Simulation summary

Calculations on a surface Ir atom (bonded to 9 Ir, and to C of the adsorbate; 0.1 Å above the adsorbate-free surface's top heavy atom) beside intact adsorbed HCHO on pristine Ir(111) (coverage 0.98 × 10¹⁴ cm⁻²) with r2SCAN+rVV10 (remark: at best metastable, as a reacted form is lower) yield a lower end of the Ir–Ir bond-length range of 2.68 Å, a largest bond length d(Ir–Ir) of 2.78 Å and an Ir–C bond length to the adsorbate of 2.08 Å.